## the reaction Ru(CH3)Cp(CO)2(g) + 6 HCOOH(g) → Ru(s) + 14 CO(g) + 10 H2(g)
ωB97M-V with measured sublimation enthalpies results
remark: this method missed its lab check
reaction enthalpy at 298 K: 9.75 eV

## reaction 2/3 Al(CH3)3(g) + MoO2Br2(g) → Mo(s) + 2/3 AlBr3(g) + 2 CO(g) + 3 H2(g)
ωB97M-V with measured sublimation enthalpies results
remark: this method missed its lab check
reaction enthalpy at 298 K: 0.13 eV

## reaction Ti(N(CH3)2)2Cl2(g) + 5/2 [AlI3]2(g) + 13/2 H2(g) → Al3Ti(s) + 2 AlCl(g) + 2 CH3NCH2(g) + 15 HI(g)
CCSD(T) with measured sublimation enthalpies and rev-vdW-DF2's formation energy of the solid results
reaction enthalpy at 298 K: 21.75 eV

## reaction TaF5(g) + 13/2 SiH2I2(g) → TaSi2(s) + 5/4 SiF4(g) + 13/4 SiI4(g) + 13/2 H2(g)
ωB97M(2) with measured sublimation enthalpies and rev-vdW-DF2's formation energy of the solid results
remark: the same calculation in ωB97M-V missed its lab check
reaction enthalpy at 298 K: -3.14 eV

## reaction Rh(MeCp)(chd)(g) + 24 HCOOH(g) → Rh(s) + 36 CO(g) + 39/2 H2(g) + 12 H2O(g), chd: 1,3-cyclohexadiene
CCSD(T) with measured sublimation enthalpies results
reaction enthalpy at 298 K: 19.62 eV

## reaction Ir(C2H4)2Cp(g) + 23/2 H2(g) → Ir(s) + 9 CH4(g)
CCSD(T) with measured sublimation enthalpies results
reaction enthalpy at 298 K: -9.26 eV

## the reaction TiCl4(g) + 5/2 SiHCl3(g) + 3/2 H2(g) → TiSi(s) + 3/2 SiCl4(g) + 11/2 HCl(g)
ωB97M-V with measured sublimation enthalpies and rev-vdW-DF2's formation energy of the solid results
remark: this method missed its lab check
reaction enthalpy at 298 K: 3.24 eV

## reaction NiCp(NO)(g) + AlI3(g) + 9/2 H2(g) → NiAl(s) + CpH(g) + NH3(g) + H2O(g) + 3 HI(g)
ωB97M-V with measured sublimation enthalpies and rev-vdW-DF2's formation energy of the solid results
remark: this method missed its lab check
reaction enthalpy at 298 K: -3.12 eV

## net reaction MoO2Br2(g) + 5SiH2Cl2(g) = MoSi2(s) + SiBr2(g) + 2SiO(g) + 10HCl(g)
ωB97M-V with measured sublimation enthalpies and rev-vdW-DF2's formation energy of the solid results
remark: this method missed its lab check
reaction enthalpy at 298 K: 7.62 eV

## the reaction NbCp(CO)4(g) + 2 SiH3CH3(g) → NbSi2(s) + 5/3 CH3CCH(g) + 4 CO(g) + 7/6 H2(g) + 2 CH4(g)
ωB97M(2) with measured sublimation enthalpies and rev-vdW-DF2's formation energy of the solid results
remark: the same calculation in ωB97M-V missed its lab check
reaction enthalpy at 298 K: 2.02 eV

## reaction Ni(CO)4(g) + 4 SiH3Cl(g) → NiSi2(s) + 2 SiCl2(g) + 4 CO(g) + 6 H2(g)
CCSD(T) with measured sublimation enthalpies and rev-vdW-DF2's formation energy of the solid results
reaction enthalpy at 298 K: 3.18 eV

## reaction Co(CO)3(NO)(g) + 2/3 Si3H8(g) → CoSi2(s) + 3 CO(g) + 1/6 H2(g) + NH3(g) + H2O(g)
ωB97M(2) with measured sublimation enthalpies and rev-vdW-DF2's formation energy of the solid results
remark: the same calculation in ωB97M-V missed its lab check
reaction enthalpy at 298 K: -1.67 eV

## the reaction RhH(PF3)4(g) + SiH2Cl2(g) → RhSi(s) + 4 PF3(g) + 1/2 H2(g) + 2 HCl(g)
CCSD(T) with measured sublimation enthalpies and rev-vdW-DF2's formation energy of the solid results
reaction enthalpy at 298 K: 1.58 eV

## reaction 3 RhCl(PF3)2(g) + 11/6 Si3H8(g) → Rh3Si4(s) + 6 PF3(g) + 3/2 SiCl2(g) + 22/3 H2(g)
ωB97M(2) with measured sublimation enthalpies and rev-vdW-DF2's formation energy of the solid results
remark: the same calculation in ωB97M-V missed its lab check
reaction enthalpy at 298 K: -6.93 eV

## reaction CoH(PF3)4(g) + 2 SiHCl3(g) → CoSi(s) + SiCl4(g) + 4 PF3(g) + 1/2 H2(g) + 2 HCl(g)
ωB97M(2) with measured sublimation enthalpies and rev-vdW-DF2's formation energy of the solid results
remark: the same calculation in ωB97M-V missed its lab check
reaction enthalpy at 298 K: 4.32 eV

## reaction Sc(MeCp)3(g) + 3/2 [AlI3]2(g) + 3 H2(g) → Al3Sc(s) + 3 cyclo[C(CH2)CHCHCHCH](g) + 9 HI(g)
ωB97M-V with measured sublimation enthalpies and rev-vdW-DF2's formation energy of the solid results
remark: this method missed its lab check
reaction enthalpy at 298 K: 15.36 eV

## reaction Pt(CH3)2(CO)2(g) + SiH3N(CH3)2(g) → PtSi(s) + CH3NCH2(g) + 2 CO(g) + 2 H2(g) + 2 CH3(g)
ωB97M-V with measured sublimation enthalpies and rev-vdW-DF2's formation energy of the solid results
remark: this method missed its lab check
reaction enthalpy at 298 K: 2.78 eV

## reaction 3 IrCp(CO)2(g) + 5/3 Si3H8(g) → Ir3Si5(s) + 3 CpH(g) + 6 CO(g) + 31/6 H2(g)
ωB97M-V with measured sublimation enthalpies and rev-vdW-DF2's formation energy of the solid results
remark: this method missed its lab check
reaction enthalpy at 298 K: -3.97 eV

## reaction Ru(EtCp)2(g) + SiHCl3(g) → RuSi(s) + 2 cyclo[C(CHCH3)CHCHCHCH](g) + 3 HCl(g)
CCSD(T) with measured sublimation enthalpies and rev-vdW-DF2's formation energy of the solid results
reaction enthalpy at 298 K: 3.69 eV